orthorhombic LiSbCr4O8 (space group Imm2) was studied in GGA-PBEsol, where its mean electron mass equals 0.83 m_e.